Formula & Space group & Theory & Result \\
\hline
ScZrGa & I4mm, #107 & r2SCAN meta-GGA & C$_{13}$ 81.79 GPa; C$_{33}$ 110.3 GPa; C$_{44}$ 88.68 GPa; ν$_H$ 0.296; longitudinal wave speed c$_L$ in a polycrystal 5.169 km/s; v$_t$ (polycrystal) 2.783 km/s \\
Fe$_2$SiGe & P4/mmm, #123 & vdW-DF3-opt1 & C$_{13}$ 132.1 GPa; C$_{33}$ 425.7 GPa; C$_{44}$ 57.00 GPa; ν$_H$ 0.336; longitudinal wave speed c$_L$ in a polycrystal 6.486 km/s; v$_t$ (polycrystal) 3.227 km/s \\
NaCa$_2$InCl$_6$ & R3, #146 & DFT (PBEsol) & C$_{13}$ 20.42 GPa; C$_{33}$ 30.69 GPa; C$_{44}$ 12.02 GPa; ν$_H$ 0.345; longitudinal wave speed c$_L$ in a polycrystal 3.847 km/s; v$_t$ (polycrystal) 1.870 km/s \\
CsKLi$_2$Se$_2$ & P4mm, #99 & DFT (PBEsol) & C$_{13}$ 13.37 GPa; C$_{33}$ 22.78 GPa; C$_{44}$ 8.41 GPa; ν$_H$ 0.251; longitudinal wave speed c$_L$ in a polycrystal 3.132 km/s; v$_t$ (polycrystal) 1.806 km/s \\
B$_3$PAsSb & P3m1, #156 & DFT (PBEsol) & C$_{13}$ 41.85 GPa; C$_{33}$ 326.4 GPa; C$_{44}$ 103.3 GPa; ν$_H$ 0.163; hardness (Vickers, empirical estimate) 17.35 GPa; longitudinal wave speed c$_L$ in a polycrystal 7.518 km/s \\
AuIrO2 & P63/mmc & LDA+U & C$_{13}$ 190.1 GPa; C$_{33}$ 366.7 GPa; C$_{44}$ 28.33 GPa; ν$_H$ 0.401; longitudinal wave speed c$_L$ in a polycrystal 4.525 km/s; v$_t$ (polycrystal) 1.841 km/s \\
CsZnAs & P6$_3$/mmc, #194 & DFT-LDA & C$_{13}$ 11.53 GPa; C$_{33}$ 60.07 GPa; C$_{44}$ 16.47 GPa; ν$_H$ 0.234; longitudinal wave speed c$_L$ in a polycrystal 3.655 km/s; v$_t$ (polycrystal) 2.154 km/s \\
LuTeCl & P4/nmm & r2SCAN meta-GGA & C$_{13}$ 40.88 GPa; C$_{33}$ 138.0 GPa; C$_{44}$ 29.04 GPa; ν$_H$ 0.298; longitudinal wave speed c$_L$ in a polycrystal 3.847 km/s; v$_t$ (polycrystal) 2.063 km/s \\